First-principles data

- wurtzite BP, +2.4% biaxial (11-20) strain at constant perpendicular cell length: GFN1-xTB (tight binding) directionally averaged hole effective mass (harmonic mean) 0.285 m₀, strain energy 17.59 meV per atom, mean in-plane normal stress in the tension-positive convention 9.297 GPa
- Na2BrCl (P4/mmm): PBE directionally averaged hole effective mass (harmonic mean) 1.181 m₀, arithmetic mean of the Voigt and Reuss shear moduli 12.46 GPa, aggregate Young's modulus Y (VRH) 31.26 GPa, highest phonon frequency at q = 0 for the cell used in the calculation 167.3 1/cm, excess enthalpy over a mechanical mixture of Fm-3m NaCl and Fm-3m NaBr 11.23 meV per atom, Poisson's ratio (Voigt–Reuss–Hill average) 0.254
- RbLuS2 (R-3m), on the lattice of KLuS2: PBE directionally averaged hole effective mass (harmonic mean) 0.491 m₀
- AlBAs2 (P-4m2): PBE+D3(BJ) directionally averaged hole effective mass (harmonic mean) 0.222 m₀
- HfGeO4 (Cmmm): PBE directionally averaged hole effective mass (harmonic mean) 1.829 m₀
- zinc-blende ZnSe (F-43m), -2% uniaxial strain along [001]: PBEsol directionally averaged hole effective mass (harmonic mean) 0.214 m₀, strain energy 1.419 meV per atom, σ_uniaxial (tensile > 0) -0.943 GPa; vs measured: unstrained ZnSe (zincblende, F-43m): hole mass = 0.6 m_e
- InGaAlN3 (P3m1): PBE (remark: doubtful) directionally averaged hole effective mass (harmonic mean) 0.353 m₀
- CdS (Cmc21): PBE directionally averaged hole effective mass (harmonic mean) 0.336 m₀; vs measured: CdS (P63mc): hole mass = 0.8 m_e (density-of-states)
- ScYGaN3 (P3m1), on the lattice of ScInGaN3: PBEsol directionally averaged hole effective mass (harmonic mean) 0.597 m₀
- KICl2 (R-3m): TPSS directionally averaged hole effective mass (harmonic mean) 1.369 m₀
- YScP2O8 (I-4m2): PBE directionally averaged hole effective mass (harmonic mean) 2.836 m₀, arithmetic mean of the Voigt and Reuss shear moduli 65.83 GPa, aggregate Young's modulus Y (VRH) 170.3 GPa, highest phonon frequency at q = 0 for the cell used in the calculation 1057 1/cm, excess enthalpy over a mechanical mixture of I41/amd YPO4 and I41/amd ScPO4 17.16 meV per atom, Poisson's ratio (Voigt–Reuss–Hill average) 0.293
- MgZnO2 (P-4m2), -0.8% biaxial strain parallel to (100): r2SCAN directionally averaged hole effective mass (harmonic mean) 0.933 m₀, strain energy 1.111 meV per atom, mean in-plane normal stress in the tension-positive convention -1.766 GPa
- LuYO3 (P3m1): PBE directionally averaged hole effective mass (harmonic mean) 0.894 m₀
- 2H-SnS2, -1.5% biaxial (0001) strain at constant perpendicular cell length: PBE+D3(BJ) directionally averaged hole effective mass (harmonic mean) 0.782 m₀
- cristobalite-type BAsO4, under 9 GPa pressure: MS2 directionally averaged hole effective mass (harmonic mean) 2.709 m₀
- YAlN2 (P3m1): PBEsol directionally averaged hole effective mass (harmonic mean) 1.946 m₀, arithmetic mean of the Voigt and Reuss shear moduli 42.28 GPa, aggregate Young's modulus Y (VRH) 115.1 GPa, C11 199.6 GPa, C12 93.26 GPa
- PbS (P6_3/mmc): PBEsol directionally averaged hole effective mass (harmonic mean) 0.257 m₀; vs measured: PbS (halite, Fm-3m): hole mass = 0.1 m_e (density-of-states)
- wurtzite AlN (P63mc), +3% uniaxial strain along [11-20]: PBE directionally averaged hole effective mass (harmonic mean) 0.647 m₀, strain energy 8.903 meV per atom, σ_uniaxial (tensile > 0) 8.891 GPa
- rock-salt SrS: LAK directionally averaged hole effective mass (harmonic mean) 0.605 m₀
- antifluorite Rb2S (Fm-3m): LDA (remark: doubtful) directionally averaged hole effective mass (harmonic mean) 2.237 m₀
- InGaAlP3 (Imm2): PBE directionally averaged hole effective mass (harmonic mean) 0.226 m₀
- rock-salt KCl (Fm-3m): PBE directionally averaged hole effective mass (harmonic mean) 1.784 m₀
- NaBr (Fm-3m), in the NaCl lattice: PBEsol directionally averaged hole effective mass (harmonic mean) 0.802 m₀
- HfNiGe (F-43m), -1.2% biaxial strain parallel to (001): PBEsol directionally averaged hole effective mass (harmonic mean) 0.528 m₀, strain energy 4.587 meV per atom, mean in-plane normal stress in the tension-positive convention -3.783 GPa
- CaO, uniaxial strain ∥ [111]: +1.6%: PBE directionally averaged hole effective mass (harmonic mean) 0.873 m₀, strain energy 1.994 meV per atom, σ_uniaxial (tensile > 0) 2.961 GPa
- MgGeO2 (R-3m): PBE directionally averaged hole effective mass (harmonic mean) 0.502 m₀
- K4ClF3 (Pm-3m): PBE (remark: doubtful) directionally averaged hole effective mass (harmonic mean) 3.445 m₀
- Sr2ZnN2 (I4/mmm): mBJ (remark: doubtful) directionally averaged hole effective mass (harmonic mean) 0.939 m₀
- AlB2N2P (I-4m2), -2.4% biaxial strain in the (001) plane: PBE directionally averaged hole effective mass (harmonic mean) 0.364 m₀, strain energy 14.74 meV per atom, mean in-plane normal stress in the tension-positive convention -10.52 GPa
- KAs4O6I (P6/mmm): MS2 directionally averaged hole effective mass (harmonic mean) 0.921 m₀
- ZnSiN2 (R3m): vdW-DF directionally averaged hole effective mass (harmonic mean) 0.573 m₀, arithmetic mean of the Voigt and Reuss shear moduli 85.76 GPa, aggregate Young's modulus Y (VRH) 216.5 GPa, C11 294.8 GPa, C12 99.73 GPa
- cubic perovskite KMgF3, under 3 GPa pressure: r2SCAN (remark: doubtful) directionally averaged hole effective mass (harmonic mean) 2.463 m₀